Simulation summary

monoclinic CdSbP [C2] by r²SCAN → lattice constant a 4.776 Å, lattice constant b 11.59 Å, lattice constant c 6.252 Å
rhombohedral Ti$_{2}$NbMo$_{3}$N$_{6}$ [R3], C replacing N (site 1 of 2), site fraction 1/24 by r²SCAN → lattice constant a 4.968 Å, lattice constant c 16.87 Å, mean distance from the doped site to its 6 nearest neighbours 2.168 Å, change in volume per atom 0.266 %
hexagonal Sr$_{2}$PdCuAs$_{2}$ [P$\bar{6}$m2], La replacing Sr, site fraction 1/8 by r²SCAN → lattice constant a 4.281 Å, lattice constant c 8.640 Å, mean distance from the doped site to its 12 nearest neighbours 3.255 Å, change in volume per atom -1.006 %
triclinic Al$_{6}$PAsSb$_{4}$ [P1], Se replacing P, site fraction 1/4 by r²SCAN → lattice constant a 4.262 Å, lattice constant b 8.464 Å, lattice constant c 9.394 Å, mean distance from the doped site to its 4 nearest neighbours 2.605 Å, change in volume per atom 0.585 %
Sc3Cu2Ga9 [Immm], Y substituting for Sc (next to 12 Ga), 11.1% Y by r²SCAN → lattice constant a 4.020 Å, lattice constant b 9.760 Å, lattice constant c 11.81 Å, mean distance from the doped site to its 12 nearest neighbours 3.093 Å, change in volume per atom 0.934 %
ZrS$_{2}$I$_{2}$, Se replacing I in a sheet, site fraction 1/12 by HSE → lattice constant a 7.246 Å, lattice constant b 12.44 Å, height between the outermost atoms 3.990 Å, mean distance from the doped site to its 2 nearest neighbours 2.759 Å, change in area per atom -1.415 %
tetragonal In$_{5}$Ga$_{2}$Sb$_{7}$ [I$\bar{4}$m2], Si replacing Sb (site 3 of 4), site fraction 1/14 by r²SCAN → lattice constant a 4.502 Å, lattice constant c 45.17 Å, mean distance from the doped site to its 4 nearest neighbours 2.599 Å, change in volume per atom -1.959 %
In5Ga3Se5S3 [P3m1], Hg substituting for Ga (site 2 of 3), 11.1% Hg by r²SCAN+D3(BJ) → lattice constant a 3.884 Å, lattice constant c 32.52 Å, mean distance from the doped site to its 4 nearest neighbours 2.694 Å, change in volume per atom 0.263 %
MgHg2Zn2Se5 [I-4m2] by r²SCAN → lattice constant a 4.176 Å, lattice constant c 29.81 Å
orthorhombic AgCu$_{2}$PS$_{4}$ [Pmn2$_{1}$], Pb replacing Ag, site fraction 1/4 by r²SCAN → lattice constant a 7.826 Å, lattice constant b 6.244 Å, lattice constant c 6.212 Å, mean distance from the doped site to its 4 nearest neighbours 2.855 Å, change in volume per atom 2.742 %
tetragonal TiV$_{2}$ [I4/mmm] by r²SCAN → lattice constant a 3.073 Å, lattice constant c 9.278 Å, density 5.677 g/cm³, mean distance to the nearest neighbour 2.581 Å, shortest distance between two atoms 2.489 Å
hexagonal CoAg [P$\bar{6}$m2], Zn replacing Ag (next to 9 Ag and 3 Co), site fraction 1/27 by GGA-PBEsol → lattice constant a 2.686 Å, lattice constant c 13.07 Å, mean distance from the doped site to its 12 nearest neighbours 2.725 Å, change in volume per atom -0.491 %
orthorhombic SrZnGa [Imm2] by r²SCAN → lattice constant a 4.628 Å, lattice constant b 7.665 Å, lattice constant c 7.957 Å, density 5.241 g/cm³, mean distance to the nearest neighbour 2.851 Å, shortest distance between two atoms 2.670 Å
hexagonal SrAuP [P$\bar{6}$m2], Ba replacing Sr (site 1 of 2), site fraction 1/12 by r²SCAN → lattice constant a 4.343 Å, lattice constant c 12.88 Å, mean distance from the doped site to its 12 nearest neighbours 3.350 Å, change in volume per atom 1.027 %
trigonal titanium disilicide [P3$_{2}$12], Li replacing Si, site fraction 1/18 by r²SCAN → lattice constant a 4.732 Å, lattice constant c 6.563 Å, mean distance from the doped site to its 10 nearest neighbours 2.715 Å, change in volume per atom 1.050 %
rhombohedral ordered Mg$_{0.2}$Cd$_{0.8}$Te [R3m] by HSE → lattice constant a 4.629 Å, lattice constant c 56.62 Å, density 5.272 g/cm³, mean distance to the nearest neighbour 2.828 Å, shortest distance between two atoms 2.800 Å
AgPbAsS3 [P21/c], Cl substituting for S (3-fold site), 1 in 12 by r²SCAN → lattice constant a 6.363 Å, lattice constant b 12.14 Å, lattice constant c 7.526 Å, mean distance from the doped site to its 3 nearest neighbours 2.786 Å, change in volume per atom 2.155 %
orthorhombic SrLuCuSe$_{3}$ [Cmcm], Y replacing Lu, site fraction 1/6 by HSE → lattice constant a 4.067 Å, lattice constant b 13.55 Å, lattice constant c 10.50 Å, mean distance from the doped site to its 6 nearest neighbours 2.859 Å, change in volume per atom 0.449 %
monoclinic AgAl$_{4}$ [C2/m] by r²SCAN → lattice constant a 8.989 Å, lattice constant b 4.037 Å, lattice constant c 6.361 Å
monoclinic La$_{3}$NPSb [P2$_{1}$/m] by r²SCAN → lattice constant a 9.018 Å, lattice constant b 4.365 Å, lattice constant c 9.645 Å, density 5.239 g/cm³, mean distance to the nearest neighbour 2.629 Å, β of the conventional cell 103.0 °
cubic CrIr$_{3}$ [Pm$\bar{3}$m], Ru replacing Ir, site fraction 1/24 by GGA-PBEsol → lattice constant a 3.775 Å, mean distance from the doped site to its 12 nearest neighbours 2.661 Å, change in volume per atom -0.166 %
NaAu3TiTe4 [P-43m] by r²SCAN → lattice constant a 6.484 Å
L12 AuCu$_{3}$, Be replacing Au, site fraction 1/8 by r²SCAN → lattice constant a 3.712 Å, mean distance from the doped site to its 12 nearest neighbours 2.534 Å, change in volume per atom -1.933 %
NbPt3 [I4/mmm] by r²SCAN → lattice constant a 3.939 Å, lattice constant c 8.060 Å
tetragonal PtAl$_{8}$ [I4/mmm], Ir replacing Pt, site fraction 1/8 by r²SCAN → lattice constant a 8.402 Å, lattice constant c 3.942 Å, mean distance from the doped site to its 12 nearest neighbours 2.735 Å, change in volume per atom -0.211 %
monoclinic BiSbSeTe$_{2}$ [Cm] by r²SCAN+D3(BJ) → lattice constant a 22.13 Å, lattice constant b 4.254 Å, lattice constant c 10.41 Å, density 6.956 g/cm³, mean distance to the nearest neighbour 2.965 Å, β of the conventional cell 103.7 °
hexagonal TaRh$_{3}$ [P6$_{3}$/mmc] by r²SCAN → lattice constant a 5.498 Å, lattice constant c 4.409 Å, density 14.09 g/cm³, mean distance to the nearest neighbour 2.710 Å, shortest distance between two atoms 2.704 Å
monoclinic LaPd$_{4}$Al$_{3}$ [C2/m] by r²SCAN → lattice constant a 7.417 Å, lattice constant b 4.280 Å, lattice constant c 9.262 Å, density 7.566 g/cm³, mean distance to the nearest neighbour 2.620 Å, mean distance from Pd to its 4 nearest neighbours 2.581 Å
cubic Mg$_{2}$Pt$_{6}$B [Fm$\bar{3}$m], Ca replacing Mg, site fraction 1/8 by r²SCAN → lattice constant a 8.111 Å, mean distance from the doped site to its 12 nearest neighbours 2.928 Å, change in volume per atom 1.088 %
rhombohedral TeSe$_{2}$ [R$\bar{3}$m] by HSE06+D3 → lattice constant a 3.913 Å, lattice constant c 19.10 Å, density 5.618 g/cm³, mean distance to the nearest neighbour 2.789 Å, mean spacing of the layers 6.366 Å
trigonal Au$_{3}$Ag$_{7}$In$_{2}$ [P3m1] by r²SCAN → lattice constant a 3.003 Å, lattice constant c 28.20 Å
monoclinic ruthenium diselenide [C2/m] by r²SCAN+D3(BJ) → lattice constant a 12.61 Å, lattice constant b 3.584 Å, lattice constant c 5.748 Å